- gaseous AlH3(NCMe), NCMe: acetonitrile: PBE0-D3(BJ) Al-H distance (centre to ligand) 1.598 Å, Al-N distance (centre to ligand) 2.025 Å, intrinsic atomic orbital charge on the central Al 0.53 e, Bader charge on the central Al 2.28 e
- gaseous AlH2(nPr): PBE0-D3(BJ) Al-H distance (centre to ligand) 1.589 Å, Al-C distance (centre to ligand) 1.959 Å, intrinsic atomic orbital charge on the central Al 0.82 e, Bader charge on the central Al 2.24 e